Simulation summary

| Compound | Space group | Method | Result |
|---|---|---|---|
| Li2TbSbS4 | P2/m | DFT-r2SCAN | minimum Li–S interatomic distance 2.72 Å; minimum Sb–S interatomic distance 2.74 Å; minimum Tb–S interatomic distance 2.74 Å |
| CrRhSbO6 | P42nm | r²SCAN+U | minimum Cr–O interatomic distance 1.96 Å; minimum Rh–O interatomic distance 1.97 Å; minimum Sb–O interatomic distance 1.98 Å |
| ZrTaMo | Imma | DFT-r2SCAN | shortest Mo–Mo distance 2.66 Å; minimum Ta–Mo interatomic distance 2.73 Å; minimum Zr–Ta interatomic distance 3.15 Å |
| Ho2ScIn3Te6 | C2/m | r²SCAN+rVV10 | minimum Sc–Te interatomic distance 2.96 Å; minimum Ho–Te interatomic distance 3.05 Å; minimum In–Te interatomic distance 3.34 Å |
| Sc2Mn2Ge2C | C2/m | DFT-r2SCAN | minimum Mn–C interatomic distance 1.86 Å; minimum Sc–C interatomic distance 2.41 Å; minimum Mn–Ge interatomic distance 2.42 Å |
| Sc5ZrPd4 | P4/mmm | DFT-r2SCAN | minimum Sc–Pd interatomic distance 2.84 Å; minimum Sc–Zr interatomic distance 3.20 Å |
| ScCuZn4 | Pmma | DFT-r2SCAN | minimum Cu–Zn interatomic distance 2.32 Å; shortest Zn–Zn distance 2.57 Å; minimum Sc–Cu interatomic distance 2.62 Å |
| RbCrOsO6 | P312 | DFT-r2SCAN | minimum Os–O interatomic distance 1.86 Å; minimum Cr–O interatomic distance 1.92 Å; minimum Rb–O interatomic distance 2.88 Å |